DFT results

crystal & symmetry & system & theory & remark & result \\
\hline
YMoN3 & Pmc2_1 & - & GGA-PBEsol & - & lowest ω_opt(Γ) (< 0 if imaginary) 99.17 1/cm \\
CrPd6Zn & Pmmm & Ni substituting for Zn, 1 in 4 & GGA-PBEsol & - & lattice parameter along the a axis 3.840 Å; lattice parameter b 3.841 Å; length of lattice vector c 7.648 Å; average nearest-neighbor distance at the 12-coordinate dopant site 2.707 Å; volumetric strain based on volume per atom -0.482 % \\
A15 Ti3Au & - & Mo atom occupying a Ti lattice site, on 1 of 24 sublattice sites & HSE & - & density of states within about 0.4 eV of the Fermi energy 0.580 states/eV per atom \\
Zr3NbCu2 & P4/mmm & Sc atom occupying a Nb lattice site, on 1 of 4 sublattice sites & PET-MAD-S 1.6 (machine-learned potential) & - & energy of substitution 0.12 eV \\
Hf2NbS3Te3 & P3m1 & Bi substituting for Te (site 2 of 3), 1 in 12 & r2SCAN+rVV10 & - & density of states within about 0.4 eV of the Fermi energy 0.427 states/eV per atom \\
InGa3Se3S & Pm & sheet, 1 layer & r2SCAN+D3(BJ) & - & formation energy -0.63 eV per atom \\
bismuth dioxide(001) & C2/c & 11.9 Å thick layer & vdW-DF2 & doubtful: it includes the strain energy of another functional's geometry & surface formation energy 1.01 J/m2 \\
Sr4Au2N & I4/mmm & (100) surface, 12.6 Å film & GGA-PBEsol & - & average distance from each atom to its closest neighbor 2.698 Å; vertical distance between the film's topmost and bottommost nuclei 10.66 Å; shortest interatomic contact 2.416 Å \\
V2CuGa & P21/m & (010) surface, 9.4 Å film & r2SCAN+rVV10 & - & work function Φ 4.04 eV \\
MnPt3Ni8 & P2/m & neutral Pt monovacancy (next to 12 Ni), 24-site supercell, all Δμ = 0 relative to the elemental phases & HSE & doubtful: it includes the strain energy of another functional's geometry & formation energy E_f 2.32 eV \\
FePdP(100) & P4/nmm & 5.4 Å thick layer & r2SCAN+rVV10 & - & density of states within about 0.2 eV of the Fermi energy 0.538 states/eV per atom; spin polarization around the Fermi energy -14.83 %; largest on-site spin moment 2.577 μ_B \\
Co3Si & - & (100) film, about 8 Å thick & r²SCAN & doubtful & work function Φ 4.85 eV \\
Zr3IrRhNiAl3 & P3 & neutral Al vacancy, 27-atom cell & r2SCAN+SOC & - & density of states within about 0.4 eV of the Fermi energy 0.541 states/eV per atom \\
Ba2Al(010) & C2/m & 4.5 Å thick layer & r²SCAN & - & average distance from each atom to its closest neighbor 3.076 Å; vertical distance between the film's topmost and bottommost nuclei 3.457 Å; shortest interatomic contact 2.566 Å \\
Fe3In(0001) & P6_3/mmc & 8.4 Å thick layer & WC & - & density of states within about 0.2 eV of the Fermi energy 0.959 states/eV per atom; spin polarization around the Fermi energy -60.69 %; largest on-site spin moment 2.521 μ_B \\
FeSi-type RuSi & P213 & Cd substituting for Si, 1 in 16 & LAK & doubtful: it includes the strain energy of another functional's geometry & energy of substitution 3.23 eV \\